Computed values

Task: estimate the r2SCAN result for LiY3Sc4Si3Te [#129].
Answer: average volume per atom 23.0 Å^3/atom

Q: What does r2SCAN give for BaP10 [#36]?
A: The average volume per atom is 23.0 Å^3/atom.

Q: What does r2SCAN give for Ti5Ge4 [P63/mcm]?
A: The average volume per atom is 15.7 Å^3/atom.

Q: What does PBEsol give for HfTa2B2C2 [#187]?
A: The average volume per atom is 10.4 Å^3/atom.

Q: What does r2SCAN give for Fe2CoNiSb8 [P-1]?
A: The average volume per atom is 20.6 Å^3/atom.

Q: What does r2SCAN give for Sr11CaGdBi11Cu12S36 [#6]?
A: The average volume per atom is 22.2 Å^3/atom.

Q: What does r2SCAN give for Ba6Y6RhPd24Zn8 [#38]?
A: The average volume per atom is 20.2 Å^3/atom.

Task: estimate the r2SCAN result for CaMgCd2Te4 [#82].
Answer: average volume per atom 37.0 Å^3/atom